{"formula": "unsaturated bond on a Si atom bonded to three O atoms, close to the interface of SiO2 on Si(111)", "case": "4.8 Å into a-SiO2 from interface 2 (E_F = E_VBM of Si, μ set by H2 molecules)", "xc": "r2SCAN meta-GGA", "remark": "one site in one model; not checked against measurements", "formation energy of the defect in charge state +1 relative to the same site passivated by hydrogen [eV]": 2.29, "formation energy of the defect in charge state 0 relative to the same site passivated by hydrogen [eV]": 1.95}